DFT (PBEsol) run on InGa₂Al₃P₆ (space group Cm), substitutional tin on the gallium site (SnGa), 1 out of 6 finished: lattice parameter a = 6.783 Å, unit-cell edge length b = 11.76 Å, unit cell dimension c = 6.793 Å, mean distance between the dopant and its 4 nearest neighbours = 2.517 Å, ΔV/V (per-atom volumes) = 1.217 %
DFT (PBE) run on ordered CdS₀.₂Te₀.₈ (space group Cm) finished: lattice parameter a = 7.944 Å, unit-cell edge length b = 4.586 Å, unit cell dimension c = 18.90 Å
DFT (PBE) run on ordered Sn₀.₂Si₀.₈C (space group R3m) finished: lattice parameter a = 3.196 Å, unit cell dimension c = 39.48 Å
DFT (PBEsol) run on HfTi₂O₆ (space group C2) finished: lattice parameter a = 10.27 Å, unit-cell edge length b = 5.730 Å, unit cell dimension c = 6.390 Å
DFT (r2SCAN) run on NaLaTi₂O₆ (space group I-42m), substitutional calcium on the sodium site (CaNa), 1 out of 4 finished: lattice parameter a = 5.439 Å, unit cell dimension c = 7.832 Å, mean distance between the dopant and its 12 nearest neighbours = 2.699 Å, ΔV/V (per-atom volumes) = 0.501 %
DFT (PBEsol) run on GaN (space group I-4m2), (001) biaxial strain, ε∥ = -2.4% finished: lattice parameter a = 3.103 Å, unit cell dimension c = 4.613 Å
PBE+D3(BJ) run on Bi₂SSeTe (space group R3m) finished: lattice parameter a = 4.167 Å, unit cell dimension c = 28.60 Å, ρ_calc = 7.604 g/cc, mean distance to the closest neighbouring atom = 2.945 Å, mean layer spacing = 9.534 Å
DFT (PBEsol) run on ordered MgSn₀.₅Si₀.₅N₂ (space group I-4), substitutional sulfur on the nitrogen site (SN), 6.25% S substitution finished: lattice parameter a = 4.779 Å, unit cell dimension c = 8.924 Å, average distance from the dopant atom to the nearest neighboring atom = 2.193 Å, ΔV/V (per-atom volumes) = 4.376 %
DFT (r2SCAN) run on TiMoCN (space group P3m1) finished: lattice parameter a = 2.926 Å, unit cell dimension c = 11.03 Å
DFT-LDA run on fluorite-type CoSi2 (space group Fm-3m) finished: lattice parameter a = 5.285 Å, ρ_calc = 5.178 g/cc, mean distance to the closest neighbouring atom = 2.289 Å, minimum distance between any two atoms = 2.289 Å [measured: a = 5.365 Å (cubic), density = 4.92 g/cm³ (CaF2 type)]
DFT (PBE) run on ordered LiTa₀.₅Nb₀.₅O₃ (space group R3), substitutional cadmium on the lithium site (CdLi) (site 1 of 2), 1 out of 8 finished: lattice parameter a = 5.264 Å, unit cell dimension c = 13.95 Å, mean distance between the dopant and its 6 nearest neighbours = 2.361 Å, ΔV/V (per-atom volumes) = 2.974 %
DFT (PBE) run on cubic Mg₃P₂, substitutional germanium on the phosphorus site (GeP) (site 2 of 2), 1 out of 16 finished: lattice parameter a = 12.10 Å, mean distance between the dopant and its 6 nearest neighbours = 2.683 Å, ΔV/V (per-atom volumes) = 1.040 %
PBE+D3(BJ) run on ordered MoS₀.₇₅Se₀.₅Te₀.₇₅ (space group Cm) finished: lattice parameter a = 26.51 Å, unit-cell edge length b = 3.308 Å, unit cell dimension c = 5.679 Å
DFT (PBE) run on rock-salt TiN (space group Fm-3m), substitutional oxygen on the nitrogen site (ON), 6.25% O substitution finished: lattice parameter a = 4.252 Å, mean distance between the dopant and its 6 nearest neighbours = 2.226 Å, ΔV/V (per-atom volumes) = 0.373 %
DFT (PBEsol) run on body-centered cubic Ag finished: lattice parameter a = 3.224 Å, ρ_calc = 10.69 g/cc, mean distance to the closest neighbouring atom = 2.792 Å, average distance d_avg from Ag to the 8 nearest atoms = 2.792 Å [measured: Ag (cubic close-packed, Fm-3m): density = 10.5 g/cm³]
PBE+D3(BJ) run on WSnS₂Se₂ (space group P3m1), substitutional molybdenum on the tungsten site (MoW), 1 out of 4 finished: lattice parameter a = 3.425 Å, unit cell dimension c = 12.31 Å, mean distance between the dopant and its 6 nearest neighbours = 2.524 Å, ΔV/V (per-atom volumes) = -0.094 %